Formula, Symmetry, System, Functional, Remark, Result
[Ni(HS)(H₂O)₅]+ in aqueous media, -, "octahedral, triplet; ligand, in any protonation state: sulfide", ωB97M-V/SMD//B3LYP-D4 with no outer waters, -, IAO charge on Ni 1.32 e; Σq_IAO over the HS ligand -0.73 e; average intrinsic atomic orbital (IAO) charge per coordinated water molecule 0.08 e; q_IAO(most positive H) 0.432 e; electron spin population at the nickel centre 1.74
polar orthorhombic HfO₂ (space group Pca2_1) with 6.25% of the cations replaced by In and 6.25% by Nb, -, "stress-free, one quasi-random Hf28In2Nb2O64 cell, single domain, axis 1 the long one and 3 along the polarization as counted from fluorite", r²SCAN+rVV10, not checked against measurements, stiffness matrix element C44 95 GPa; stiffness matrix element C55 94 GPa; stiffness matrix element C66 135 GPa
α-moly disilicide, No. 139, Fe atom occupying a Mo lattice site, PBEsol, not checked against measurements, formation energy relative to the unstrained crystal at -1.5% hydrostatic volume strain -87 meV; formation energy relative to the unstrained crystal at +1.5% hydrostatic volume strain 79 meV; ΔEf at -2% biaxial strain in the (001) plane -180 meV; ΔEf at +2% biaxial strain in the (001) plane 92 meV; change in defect formation energy at -1% strain under uniaxial stress along [100] -32 meV; change in defect formation energy at +1% strain under uniaxial stress along [100] 18 meV
"absorbed moisture (a single H2O, molecular or as two -OH groups) in amorphous indium-gallium-zinc oxide with a metal atom ratio of 2:1:2", -, "at a site beside a void where it rests at charge 0 as two hydroxyls, with O bonded to In at 2.19 Å, Zn at 2.24 Å, In at 2.28 Å, and O bonded to Zn at 2.07 Å, Zn at 2.15 Å, In at 2.23 Å", r2SCAN, "a learned potential made the glass; not checked against measurements, and a related check on crystals missed; one site in one model", reaction energy for dissociation of the molecule into two hydroxyls -0.11 eV
Ti_W with an adjacent Se vacancy in freestanding single-layer 2H-WSe₂, -, -, rev-vdW-DF2, "a lower bound, as the guest's own compounds aren't counted; not checked against measurements", "formation energy E_f of the neutral defect in the W-rich limit, relative to hcp Ti 1.18 eV; formation energy E_f of the neutral defect in the Se-rich limit, relative to hcp Ti 0.44 eV"
gas-phase reaction Ge(vinyl)4 → GeH(vinyl)3 + C2H2, -, -, transition-state theory on ωB97M(2)//PBE0-D3(BJ), not checked against measurements; a lower saddle may have been missed, "log10 of the first-order rate coefficient at the high-pressure limit, in s⁻¹, at 200 °C -27.8; log10 of the first-order rate coefficient at the high-pressure limit, in s⁻¹, at 300 °C -20.6; log10 of the first-order rate coefficient at the high-pressure limit, in s⁻¹, at 400 °C -15.5"
am-Ga₂O₃, -, "Ga atom (bonded to 5 O; 3.43 Å from the defect) at an O vacancy (charge 0; the missing O was bonded to 3 Ga; nearest metals Ga at 1.3 Å, Ga at 1.8 Å, Ga at 1.9 Å, Ga at 3.2 Å and Ga at 3.4 Å)", r2SCAN, not checked against measurements; a learned potential made the glass; includes a lasting rearrangement of the glass; with the core hole its sign may differ, "initial-state Ga 1s core-level shift (CLS) from the mean Ga binding energy in the defect-free film -0.14 eV; Ga 1s binding energy shift in the initial-state approximation, relative to the same atom without the defect 0.03 eV"
benzene adsorbed on α-cristobalite SiO2(101) with 2.4 OSiMe3 and 2.4 OH per nm², -, "coverage 0.61 per nm², intact", HSE06-D3//r²SCAN+rVV10, not checked against measurements; one of several forms of this termination, adsorption energy E_ads (negative = exothermic) -0.56 eV
gas-phase reaction NiHBr → Ni + HBr, -, -, transition-state theory on PBE0-D3(BJ), not checked against measurements; the saddle lies below the separated products; a ground state's spin is unsure, "log10 of the first-order rate coefficient at the high-pressure limit, in s⁻¹, at 200 °C -6.0; log10 of the first-order rate coefficient at the high-pressure limit, in s⁻¹, at 300 °C -2.4; log10 of the first-order rate coefficient at the high-pressure limit, in s⁻¹, at 400 °C 0.1"
β-Si₃N₄(0001) surface terminated with 6.0 NH₂ and 6.0 NH per nm², -, "band of the twist of NH2 bonded to Hf and Si (mixed with the rock of NH2 bonded to Hf and Si; the lower in wavenumber of 2 such; one mode per cell) at the reacting site after the step N-HfCl3* + NH3 → N-HfCl2(NH2)* + HCl (earlier: HfCl4 binds at N-H and loses Cl as HCl), 1.5 nm² cell", r²SCAN+rVV10, the product may have lower forms, contrib. of named motion to band 74 %
cubic rhodium aluminide, No. 221, substitutional Al on the Rh sublattice paired with a single Rh vacancy, r²SCAN + transition-state theory with r²SCAN vibrations, this method missed its lab check on diffusion in compounds, "log₁₀ of the defect's own diffusivity (cm²/s, not multiplied by defect concentration) at 300 °C -32.7"
gas-phase DEA reaction ReO₃H + e⁻ → ReO₂H⁻ + O, -, -, ωB97M-V//ωB97X-D3(BJ), not checked against measurements, 0 K thermochemical threshold energy 3.89 eV
interstitial F at the (211) twin boundary in C11b WSi₂, -, one solute atom per 0.85 nm², PBEsol, not checked against measurements, "Rice-Wang change in work of separation per solute atom, solute at its most stable site on either fracture surface (negative if embrittling) -3.70 eV"
the reaction SiH2CH3* → CH3* + SiH2* on Mo(110), -, -, r²SCAN+rVV10//rev-vdW-DF2, the same calculation in rev-vdW-DF2 missed its lab check, energy barrier for the surface reaction from the adsorbed initial state 1.08 eV
monoclinic ordered Hf₀.₅Zr₀.₅O₂, No. 7, "O vacancy, polar orthorhombic phase, Hf and Zr in alternate (001) planes, charge -1, spin 1/2, on the O site with 2 Hf and 2 Zr at a mean 2.19 Å, about C1 symmetry, nucleus: Zr with 6 O at 2.10 to 2.26 Å, 3.33 Å from the atom with the most spin", HSE06, "hardly checked against measurements for such a metal; the orbital term is left out, and may be large; the isotropic part lacks core polarization", "b(⁹¹Zr) (axial hf coupling, A∥ = a + 2b) -6.60 MHz"
an O vacancy near the interface of amorphous SiO2 on amorphous InGaZnO4, -, "0.8 Å into the amorphous InGaZnO4 from interface 1, at a site bonded to 1 Ga + 1 In + 1 Si", r2SCAN, one site in one model; shallow levels aren't counted; a lower structure may be missing, charge state stable throughout the band gap of amorphous InGaZnO₄ 2 e
single Sb atom on suspended 1H-MoS₂ monolayer with three S-column vacancies surrounding a single ring, -, -, HSE06+rVV10 on r²SCAN+rVV10 geometries, not checked against measurements; leaving the opening costs more, barrier to cross the sheet from its landing position 0.73 eV
cubic columbium, No. 229, "bound vacancy–carbon pair, C next to 6 Nb", r2SCAN, not checked against measurements, interstitial C–vacancy binding energy without zero-point correction (positive = attractive) 0.40 eV; E_bind(C_i–vacancy) incl. ZPE (attraction positive) 0.40 eV
aqueous cleavage of the Si-O bond of Si(CH3)3-OSi(OH)3 (a cluster model of a silylated oxide or low-k film) by water, -, "3 further explicit waters, in pure water, direct path with no adduct", r²SCAN-D4/SMD//B3LYP-D4, this method missed its lab check, maximum Gibbs energy rise from the reactants or any minimum to a later transition state at 25 °C 146.2 kJ/mol; log10 of the pseudo-first-order Eyring rate constant per bond in s⁻¹ at 25 °C in pure water -12.8
gaseous W(NH2)3⁻, -, "triplet, anion of: triamidotungsten", PBE0-D3(BJ)//ωB97X-D3(BJ), "the singlet is spin-contaminated, so the true gap is probably about twice this", singlet–triplet electronic energy gap (ES − ET) 0.47 eV
Si(100) 2×1 with both atoms of every dimer bearing one H, -, "etch step (*Si)SiF3 + HCl(g) → *SiH + SiClF3(g) (HCl breaking the last Si-Si back bond; once the site has reacted with 2 HF), 1.18 nm² cell", HSE06-D3(BJ)//r²SCAN+rVV10, not checked against measurements; a better way to the gas may need less; other bonds change too; the product probably lies well above its usual form, product desorption energy 0.40 eV
product complex for the gas-phase silylation reaction ZrF₄ + SiH₄ → Zr(SiH₃)F₃ + HF, -, singlet, r²SCAN-D4//ωB97X-D3(BJ), not checked against measurements, ΔH(298 K) relative to separated reactants 183.8 kJ/mol
an extra Li atom in amorphous silicon oxycarbide with 9% C and no H, -, "charge +1, mean over cells", r2SCAN, the glass is a bond-switching model, atoms-in-molecules charge of Li at the migration TS 0.95 e; net spin moment at the migration saddle point 0 Bohr magnetons; distance from Li to its nearest atom at the transition state of migration 1.95 angstrom; strain energy of the glass at the transition state of migration 0.40 eV
"aqueous conversion of [SiF4(OH)]⁻ (trigonal bipyramidal, singlet) to [SiF4(OH)(H2O)]⁻ (octahedral, singlet)", -, balanced by liquid water, r²SCAN-D4/SMD//B3LYP-D4 with no outer waters, not checked against measurements, standard Gibbs energy difference (products − reactants) at 25 °C 28.1 kJ/mol